Calculated properties

GdBi2O4Cl (P4/mmm), Bi and Gd on each other's sites, charge: 0 by r2SCAN → energy to exchange two nearby atoms 1.17 eV
A15 GeMo3, indium dissolved at low concentration by r2SCAN (remark: it replaces Ge) → heat of solution at saturation 0.69 eV, change of volume 6.0 Å³ per solute atom
Sm3InS6 (Pnnm), (110) surface, ending in InS2 (out of In2S2) over S, from the bulk band edges by HSE06 (remark: 4f levels left out) → ionization potential 6.63 eV
hexagonal boron nitride, B-on-N antisite defect neighboring a Mg dopant on a B site (B_N–Mg_B) by r2SCAN (remark: B_N–Mg_B(-3) has rearranged away from the named sites; B_N–Mg_B(-3) may not be converged) → binding energy (positive if they attract) (B_N(-2) + Mg_B(-1) → B_N–Mg_B(-3)) 0.08 eV